First-principles data

C8H18N2Se4 (C2/m) by SevenNet-0+D3(BJ) (machine-learned potential) (remark: doubtful: it relaxed to a cell whose proportions differ from the given one's by over 8%) -> GH 4.49 GPa, modulus of elasticity (Hill average) 12.06 GPa, Voigt-Reuss-Hill Poisson ratio ν_VRH 0.342
indium mononitride (P4_2/mnm) by GFN1-xTB (tight binding) -> GH 23.59 GPa, modulus of elasticity (Hill average) 63.31 GPa, stiffness matrix element C11 87.85 GPa, stiffness matrix element C12 49.81 GPa, stiffness matrix element C13 51.85 GPa, stiffness matrix element C33 128.0 GPa